Computed values

| Formula | Symmetry | System | Method | Work function [eV] |
|---|---|---|---|---|
| IrNiCu₂(110) surface | P4mm, No. 99 | 7.4 Å thick | DFT-LDA | 4.98 |